MnHoGe [Pnma] | r2SCAN meta-GGA | ΔEf: -0.71 eV/atom
Ni₂YbF₈ [C2] | r2SCAN+U | average QTAIM charge of Yb: 2.35 e | average QTAIM charge of Ni: 1.63 e | average QTAIM charge of F: -0.70 e
HfZn2Ge [P4/mmm] | r2SCAN meta-GGA | reflectivity at 450 nm: 60 % | reflectivity at 550 nm: 54 % | reflectivity at 633 nm: 53 % | reflectivity at 650 nm: 53 %
LaGdIn6 [P4/mmm] | r2SCAN meta-GGA | ΔEf: -0.56 eV/atom